DFT results

isolated neutral Ar–Sb atom pair, lowest-energy electronic solution found, vs. two non-interacting atoms by scalar-relativistic ωB97M-V (remark: not checked against measurements) => interaction energy (0.25 Å apart) 9559.0 eV, interaction energy (0.3 Å apart) 6368.9 eV, interaction energy (0.35 Å apart) 4304.0 eV, interaction energy (0.4 Å apart) 3025.6 eV, interaction energy (0.45 Å apart) 2201.3 eV, interaction energy (0.5 Å apart) 1650.3 eV
am-SiO2 with a surface OH concentration of 4.1 per nm², Al atom (bonded to 3 Cl, and to O of the surface) of intact adsorbed AlCl3, adsorption density 0.69 nm⁻² by HSE06 ΔSCF on r²SCAN+rVV10 geometries (remark: not checked against measurements; one small patch, and a learned potential made the glass; the surface is metastable, as it has a lower form) => core-level Al 2p3/2 binding-energy shift (relative to Al bonded to 3 Cl in gaseous AlCl3) -1.54 eV
TiI4(a) + Al(a) → TiI3(a) + AlI(a) on Al3Ti(110) (Al-terminated) by harmonic transition-state theory on optB88-vdW//rev-vdW-DF2 (remark: the same calculation in rev-vdW-DF2 missed its lab check on barriers) => log10 of the forward rate constant in s⁻¹ (200 °C, per site at unit coverages) 9.9, log10 of the forward rate constant in s⁻¹ (300 °C, per site at unit coverages) 10.4, log10 of the forward rate constant in s⁻¹ (400 °C, per site at unit coverages) 10.8, log10 of the backward rate constant in s⁻¹ (300 °C, per site at unit coverages) 7.9
ligand exchange [Ni(H2O)6]²⁺ + CO3²⁻ ⇄ [Ni(CO3)(H2O)4]⁰ + 2 H2O in aqueous medium, ligand, in any protonation state: carbonate by r²SCAN-D4/SMD//B3LYP-D4 with no outer waters (remark: the same calculation in ωB97M-V/SMD missed its lab check; the method's mean absolute error on like measurements is 8.8 log units) => log10 of the binding constant at 25 °C 19.1
CO adsorbed on OH-terminated amorphous InGaZnO4 (6.9 OH nm⁻²), molecular adsorption, coverage 0.86 nm⁻² by HSE06-D3//r²SCAN+rVV10 (remark: not checked against measurements; one small patch, and a learned potential made the glass; the surface is metastable, as it has a lower form; at best metastable, as a reacted form is lower in r2SCAN+rVV10; a bond of the surface opens) => adsorption energy (negative if bound) -0.45 eV
CH on O-precovered Rh(111) (11.9 O/nm²), slab area 1.01 × 10⁻¹⁴ cm² per cell by RPBE//rev-vdW-DF2 (remark: the same calculation in rev-vdW-DF2 missed its lab check on clean surfaces) => formation energy (against CH4(g) and H2(g)) 1.85 eV, change in adsorption energy from the clean surface (positive if weaker) 0.83 eV
baddeleyite (ZrO2), Si atom occupying a Zr lattice site (SiZr), charge +1, spin 1/2, about C1 symmetry, nucleus: Zr with 7 O at 2.03 to 2.29 Å, 2.12 Å from the atom with the most spin by HSE06 => quadrupole coupling eQVzz/h of ⁹¹Zr -20.5 MHz, field-gradient asymmetry η 0.74, net spin on the atom (in its Voronoi cell) -0.008 electrons, net s spin on the atom (in its PAW sphere) -0.002 electrons, net p spin on the atom (in its PAW sphere) -0.001 electrons, net d spin on the atom (in its PAW sphere) -0.008 electrons
gaseous RuFCl3⁻, quartet, anion of: trichlorofluororuthenium by PBE0-D3(BJ)//ωB97X-D3(BJ) => electronic energy of the sextet relative to the quartet 0.39 eV
adsorbed CH3 layer on the Si-terminated (021) surface of C49-phase TiSi2 (lattice constants a < c < b), slab area 1.36 × 10⁻¹⁴ cm² per cell by RPBE//rev-vdW-DF2 (remark: not checked against measurements; the surface itself rearranges; at best metastable in rev-vdW-DF2; may be far too high, as forms that rebuild the surface were set aside) => mean adsorption energy per adsorbate (negative if bound) (9.6 per nm²) -1.58 eV, mean adsorption energy per adsorbate (negative if bound) (11.1 per nm²) -1.33 eV, mean adsorption energy per adsorbate (negative if bound) (11.8 per nm²) -1.08 eV
the reaction Ta(CH3)2* → Ta(CH2)(CH3)* + H* on Al-terminated Al3Ta(110) by harmonic transition-state theory on rev-vdW-DF2 (remark: this method missed its lab check on barriers; the barrier may be too low, as DFT didn't follow the whole path) => log10 of the forward rate constant in s⁻¹ (200 °C) 7.1, log10 of the forward rate constant in s⁻¹ (300 °C) 8.0, log10 of the forward rate constant in s⁻¹ (400 °C) 8.6, log10 of the backward rate constant in s⁻¹ (300 °C, per site at unit coverages) 10.5
reaction SiF* → F* + Si* on Si-terminated hexagonal MoSi2(10-11) by RPBE//rev-vdW-DF2 => activation barrier from the adsorbed reactant 1.10 eV
a regular C-C bond near the interface of SiO2 on the polar faces of 4H-SiC (model 4), 1.1 Å into the 4H-SiC from interface 1, the Si face, (0001), of 4H-SiC against SiO2, total charge +1, reaction: among the atoms of C-H-C, a step that breaks C-H and forms C-C and O-H by r2SCAN (remark: one path at one site in one model; a more direct path may be much lower; the products have a lower arrangement; not checked against measurements) => reverse barrier 1.32 eV
F-adsorbed Ge(100) (θ = 9.4 F/nm², clean starting surface: p(2×2), buckled dimers), reaction F(g) → F(surface), periodic surface cell, 1.28 nm² in area by HSE06//r²SCAN+rVV10 (remark: r2SCAN+rVV10 missed its lab check on metals; a rebuilt layer, which a real surface needn't reach) => mean reaction energy (from zero up to this coverage) -4.27 eV
substrate-free Hf0.5Zr0.5O2 film 5 cation layers thick, cut parallel to the (101) plane of the tetragonal P42/nmc crystal, 3 HCl adsorbed on each side of the slab per 45 Å² cell, Hf and Zr on alternating planes, indexed to a 3.6 × 3.6 × 5.2 Å bulk cell by r²SCAN+rVV10 (remark: not checked against measurements; it may have no barrier to the lower form; sensitive to the arrangement of H; only metastable) => mean bond length of Cl bound to 1 cation (at the face with the lower vacuum level) 2.50 Å, mean Bader charge of Cl bound to 1 cation (at the face with the lower vacuum level) -0.66 e, mean bond length of Cl bound to 2 cations (at the face with the lower vacuum level) 2.70 Å, mean Bader charge of Cl bound to 2 cations (at the face with the lower vacuum level) -0.69 e, mean bond length of O bound to 3 cations (at the face with the lower vacuum level) 2.10 Å, mean Bader charge of O bound to 3 cations (at the face with the lower vacuum level) -1.31 e
Ce-doped m-ZrO2 (P21/c), 6.25 cat% Ce, epitaxially strained to the (111) plane of the polar phase at +3% biaxial strain, in its own lowest-energy orientation, single Zr30Ce2O64 SQS by r²SCAN+rVV10 => mean Bader charge of Ce 2.41 e, mean Bader charge of Zr 2.68 e, mean Bader charge of O -1.33 e
rutile TiO2, Mg atom occupying a Ti lattice site (MgTi), charge -1, spin 1/2, about Cs symmetry, nucleus: Ti with 6 O at 1.91 to 2.02 Å, 4.54 Å from the atom with the most spin, mean of 2 alike by HSE06 (remark: this charge is never the stable one) => principal ⁴⁷Ti hyperfine value (smallest in size) -0.13 MHz, principal ⁴⁷Ti hyperfine value (middle in size) -0.14 MHz, principal ⁴⁷Ti hyperfine value (largest in size) -0.64 MHz, core-polarization part of the isotropic ⁴⁷Ti hyperfine coupling 0.00 MHz
HfBr4 on an otherwise clean W(110) surface, molecular adsorption, coverage 0.88 nm⁻² by vdW-DF2 (remark: at best metastable, as a reacted form is lower in r2SCAN+rVV10) => shortest bond from adsorbate Hf to surface W 2.67 Å
the gas-phase dissociation HfCl3I⁺ → HfCl2I + Cl⁺ by ωB97M-V//ωB97X-D3(BJ) (remark: not checked against measurements) => dissociation energy at 0 K 8.35 eV
Si–Si bond cleavage in the SiGe cluster model Si(GeH3)2(OH)-SiH3 by HF2⁻ in aqueous solution, 3 added explicit waters, c(etchant) = 1 mol/L, along the associative path by LC-ωPBE-D3(BJ)/SMD//B3LYP-D4 (remark: this method missed its lab check; the change with temperature is unreliable) => log10 of the Eyring rate per bond in s⁻¹ (80 °C, 1 mol/L of etchant) -3.1
H3PO4 attack on a GaCl2(H2O)-AsH2 cluster representing GaAs with Ga–As bond rupture in aqueous medium, extra explicit waters: 3, etchant: 1 M, path: new group binds to the metal first by ωB97M-V/SMD//B3LYP-D4 (remark: this method missed its lab check; the metal has fewer neighbors than in many solids, so may react far more easily than its film; the metal may hold too few waters; ωB97M-V's barriers on metals are below measured ones) => Gibbs energy barrier at 25 °C (largest rise from the reactants or any minimum reached first) 58.3 kJ/mol, log10 of the Eyring rate per bond in s⁻¹ (25 °C, 1 mol/L of etchant) 2.6
gaseous CuF(dmap)⁻, singlet, anion of: (1-dimethylamino-2-propoxo)fluorocopper by ωB97X-D3(BJ) => Hirshfeld charge on the Cu atom 0.18 e, Hirshfeld charge on the F atom -0.55 e, Hirshfeld charge on the 1-dimethylamino-2-propoxo ligand -0.63 e
t-HfO2, Sc atom occupying a Hf lattice site (ScHf) by HSE06 (remark: not checked against measurements) => highest stable charge 1 e, lowest stable charge -1 e
amorphous phase of In-Ga-Zn-O with 2:1:2 cation stoichiometry, O atom (bonded to 3 In and 1 Zn; 3.02 Å from the defect) at an O vacancy (charge 0; the missing O was bonded to 1 In and 2 Ga; nearest metals Ga at 1.2 Å, In at 1.9 Å, Ga at 2.1 Å, Ga at 3.3 Å and Zn at 3.4 Å) by LAK on r²SCAN geometries (remark: such values missed their lab check; a learned potential made the glass; it may ionize in a larger cell) => quadrupole coupling C_Q of ¹⁷O 1.63 MHz
gaseous AlCl2(NHMe2), name: dichloro(dimethylamine)aluminium by ωB97M-V//ωB97X-D3(BJ) (remark: not checked against measurements) => adiabatic electron affinity 1.49 eV